| Compound | Case | Functional | Remark | Result |
|---|---|---|---|---|
| α-cristobalite SiO$_{2}$(101) surface with 2.4 OSi(CH3)3 and 2.4 OH groups per nm² | Cl atom (bonded to Al; one of 3 alike) of intact adsorbed AlCl3, coverage 0.61 per nm² | r2SCAN on r2SCAN+rVV10 geometries | one of several forms of this termination | Bader charge of Cl (ground state) -0.80 e; Bader charge of Cl (with the core hole, counting its charge) 0.03 e; adsorbate's gain of Bader electrons with the core hole (which overstates the charge transfer) 0.09; range of the initial-state Cl 2p3/2 shifts over the like atoms (highest less lowest) 0.22 eV |
| bare amorphous Al2O3 | Cl atom (in Cl3Ti; bonded to Ti; Cl-Ti 2.17 Å) of reacted TiCl4 (split into Cl3Ti (on Al and O) and Cl (on Al)), coverage 0.90 per nm² | r2SCAN on r2SCAN+rVV10 geometries | one small patch, and a learned potential made the glass; other products may be lower | Bader charge of Cl (ground state) -0.48 e; Bader charge of Cl (with the core hole, counting its charge) 0.14 e; adsorbate's gain of Bader electrons with the core hole (which overstates the charge transfer) 0.24 |
| amorphous HfO$_{2}$ surface at a coverage of 6.7 OH per nm² | Cl atom (in Cl2HHfO; bonded to Hf; one of 2 alike) of the adsorbed product of the step O-HfCl3* + H2O → O-HfCl2(OH)* + HCl (earlier: HfCl4 binds at O-H and loses Cl as HCl), coverage 0.84 per nm² | r2SCAN on r2SCAN+rVV10 geometries | one small patch, and a learned potential made the glass; the product may have lower forms | Bader charge of Cl (ground state) -0.67 e; Bader charge of Cl (with the core hole, counting its charge) 0.09 e; adsorbate's gain of Bader electrons with the core hole (which overstates the charge transfer) 0.18; range of the initial-state Cl 2p3/2 shifts over the like atoms (highest less lowest) 0.24 eV |
| Ru(0001) surface with a 1/4 ML p(2×2) oxygen adlayer in hcp hollow sites | Cl atom (in ClGa; bonded to Ga) of reacted GaCl3 (split into ClGa (on Ru) and 2 × Cl (on Ru)), coverage 0.99 per nm² | r2SCAN on r2SCAN+rVV10 geometries | other products may be lower | Bader charge of Cl (ground state) -0.53 e; Bader charge of Cl (with the core hole, counting its charge) 0.06 e; adsorbate's gain of Bader electrons with the core hole (which overstates the charge transfer) 0.75 |